r2SCAN meta-GGA predicts that tetragonal Al2CuTi (P4/mmm) has a density of states within about 0.2 eV of the Fermi level of 0.436 states/eV per atom, a mean Fermi velocity of 4.892 10⁵ m/s, a shear modulus (Hill average) of 83.43 GPa, a Young's modulus (Hill average) of 205.2 GPa, an elastic constant C11 of 216.6 GPa and an elastic constant C12 of 78.64 GPa.

rMS-RPBEl gives rhombohedral Si5C3 (R3m) a density of states within about 0.2 eV of the Fermi level of 0.156 states/eV per atom.

optB86b-vdW predicts that trigonal PtSn2S3Te3 (P3m1) has a density of states within about 0.2 eV of the Fermi level of 0.395 states/eV per atom.

r2SCAN meta-GGA predicts that B2 NiMn (Pm-3m) has a density of states within about 0.2 eV of the Fermi level of 0.533 states/eV per atom, a mean Fermi velocity of 4.160 10⁵ m/s, a spin polarisation near the Fermi level of -39.79 % and a largest spin moment on one atom of 3.879 μB.

r2SCAN+SOC gives hexagonal AlGaHf4N2 (P-6m2) (keeping the Ti4GaAlN2 lattice) a density of states within about 0.2 eV of the Fermi level of 0.279 states/eV per atom.

r2SCAN+rVV10 predicts that hexagonal CuSn (P6/mmm) has a density of states within about 0.2 eV of the Fermi level of 0.380 states/eV per atom and an energy relative to the P63/mmc structure of 113.7 meV/atom.

MS-PBEl gives V4Si3Ge (R3) a density of states within about 0.2 eV of the Fermi level of 0.473 states/eV per atom.

DFT-LDA gives trigonal GaBNSb (P3m1) ((0001) plane strained biaxially by +3.6%) a density of states within about 0.2 eV of the Fermi level of 0.141 states/eV per atom, an energy relative to the unstrained cell of 32.03 meV/atom and a mean in-plane stress, positive in tension of 9.093 GPa.

r2SCAN meta-GGA predicts that orthorhombic Pt2Re (Cmcm) has a density of states within about 0.2 eV of the Fermi level of 0.618 states/eV per atom.

LDA+SOC gives tetragonal Si5CGe4 (I-4m2) (P = 12 GPa) a density of states within about 0.2 eV of the Fermi level of 0.082 states/eV per atom.

DFT (PBEsol) gives trigonal SrBa (P-3m1) a density of states within about 0.2 eV of the Fermi level of 1.503 states/eV per atom, a mean Fermi velocity of 1.937 10⁵ m/s, a Drude plasma energy (mean over directions) of 1.958 eV, a Drude plasma energy (in the basal plane) of 1.979 eV, a Drude plasma energy (along c) of 1.915 eV and a resistivity times mean free path, ρλ (mean over directions) of 29.93 10⁻¹⁶ Ω m².

HSE06 hybrid DFT predicts that cubic FeLu3Sb (Pm-3m) has a density of states within about 0.2 eV of the Fermi level of 0.837 states/eV per atom, a shear modulus (Hill average) of 20.96 GPa, a Young's modulus (Hill average) of 56.53 GPa, a Poisson's ratio (Hill average) of 0.349, a longitudinal speed of sound in a polycrystal of 3.109 km/s and a transverse speed of sound in a polycrystal of 1.499 km/s.

r2SCAN meta-GGA gives hexagonal Zn3Pt2Sr (P6/mmm) (shear strain of +2.25% between the [11-20] and [1-100] directions) a density of states within about 0.2 eV of the Fermi level of 0.331 states/eV per atom, an energy relative to the unstrained cell of 1.223 meV/atom and a shear stress of 0.928 GPa.

rSCAN gives trigonal Si2GeSn (P3m1) ((10-10) plane strained biaxially by -3%) a density of states within about 0.2 eV of the Fermi level of 0.110 states/eV per atom.

DFT-LDA predicts that BaCa4Cd (P4/mmm) (-1.5% biaxial strain in the (001) plane) has a density of states within about 0.2 eV of the Fermi level of 1.337 states/eV per atom.

r2SCAN+SOC gives tetragonal HgAu2GeTe4 (I-42m) (+0.5% axial strain in the [100] direction) a density of states within about 0.2 eV of the Fermi level of 0.100 states/eV per atom.